DFT results

With LDA, we obtain for a neutral gallium vacancy (site 2 of 2) in Ga₂In₂S₃Se [P3m1, trigonal] (32-atom cell) (remark: doubtful: the moment doesn't fit the electron count, so bands are partly filled on this k-mesh) a M_tot per cell of 0.555 μB and a largest single-site spin moment (m_max) of 0.082 μB. With PET-OMat-S (machine-learned potential), we obtain for CPTa₂ [P4/mmm, tetragonal] an atomic volume of 13.9 Å³ per atom. Calculations on S₄VW [P6̄m2, hexagonal] with LDA (VWN) yield a density of states within about 0.4 eV of the Fermi energy of 0.402 states/eV per atom and a largest single-site spin moment (m_max) of 0.000 μB. With GGA-PBE, we obtain for an Al₂CuNi(1 1 0) slab [P4/mmm, tetragonal] (10.2 Å film) (remark: doubtful: it includes the strain energy of another functional's geometry) a surface energy per unit area of 1.23 J/m2.